formula; space group; method; ΔE_f [eV/atom]
BaP2O5F2; C2, monoclinic; LDA; -2.90